Calculated properties

Crystal  Space group  Method  Result
NiPd3Ge2Si2  Pm  PBEsol  mean Ni–neighbor distance (10 nearest neighbors) 2.593 angstrom; mean Pd–neighbor distance (10 nearest neighbors) 2.664 angstrom
monoclinic Co3Ni5Ge5Si3  Pm  PBE  mean Ni–neighbor distance (10 nearest neighbors) 2.549 angstrom; mean Co–neighbor distance (10 nearest neighbors) 2.540 angstrom
Pd2Ni5IrSi8  Cm  PBEsol  mean Ni–neighbor distance (10 nearest neighbors) 2.517 angstrom; mean Ir–neighbor distance (10 nearest neighbors) 2.567 angstrom
Ir4Ni2Pd2Ge3Si5  Pm  PBEsol  mean Ni–neighbor distance (10 nearest neighbors) 2.597 angstrom; mean Pd–neighbor distance (10 nearest neighbors) 2.646 angstrom
monoclinic AlNi intermetallic  C2/m  PBE  mean Ni–neighbor distance (10 nearest neighbors) 2.515 angstrom
NiPtGeSi  Pm  PBE  mean Ni–neighbor distance (10 nearest neighbors) 2.646 angstrom; mean Pt–neighbor distance (10 nearest neighbors) 2.656 angstrom
Co3NiGeSi3  Pm  PBEsol  mean Ni–neighbor distance (10 nearest neighbors) 2.495 angstrom; mean Co–neighbor distance (10 nearest neighbors) 2.484 angstrom